First-principles data

| crystal | symmetry | case | theory | result |
|---|---|---|---|---|
| TaWMo2Se8 | Pmm2, no. 25 | under biaxial strain of +3% in the (010) plane | GFN1-xTB (tight binding) | volume 20.1 Å³/atom |
| Ba4CaZr5O15 | Cmmm, no. 65 | under uniaxial strain of -1% in the [001] direction | PET-OMat-S (machine-learned potential) | E_strained − E_unstrained 1.252 meV per atom; uniaxial tensile stress (negative in compression) -2.699 GPa |